DFT results

ZnMgO2 (Pmc2_1, orthorhombic), Mo_Mg defect, an ordered alloy by DD-RSH-CAM → emission width at 300 K (electron capture at charge +3) 0.86 eV